triclinic Al2Sn2Si2O11 (space group P-1) | rVV10 | harmonic mean of the directional hole effective masses 3.086 m_0 | VRH shear modulus G 24.82 GPa | Hill Young's modulus E_H 61.64 GPa | highest zone-center phonon frequency of the computed cell 970.7 cm-1 | ν_H 0.242
tetragonal ScHfP2 (space group I4_1/amd) | DFT-LDA (remark: doubtful: it includes the strain energy of another functional's geometry) | ΔH_f -1.50 eV atom⁻¹
monoclinic ScIn4GaN6 (space group C2/m) | GGA-PBEsol (remark: without LO-TO splitting) | top zone-centre optical mode 593 cm-1
orthorhombic Ga3AlAs2N2 (space group Cmm2) | GGA-PBEsol | atomic volume 16.2 Å³/atom
hexagonal ordered Mg0.5Zn1.5Ag (space group P6/mmm) | HISS+SOC | density of states within about 0.2 eV of the Fermi energy 0.239 states/eV per atom
tetragonal PtPd2Cu (space group P4/mmm) | r2SCAN meta-GGA | density of states within about 0.2 eV of the Fermi energy 0.893 states/eV per atom | mean Fermi speed 4.063 10⁵ m/s | unscreened plasma energy averaged over polarisation directions 6.780 eV | Drude ħω_p (ab-plane component) 6.591 eV | unscreened plasma frequency along c 7.142 eV | directionally averaged resistivity–mean free path product 6.214 10⁻¹⁶ Ω m²
sinoite (disilicon dinitride oxide), -1.6% biaxial strain in the (100) plane | evGW0@PBEsol | calculated direct gap E_g,dir 7.428 eV
tetragonal ordered Mg0.6Hg0.4Se (space group I-4m2) | HSE06 hybrid DFT (remark: without LO-TO splitting) | top zone-centre optical mode 317 cm-1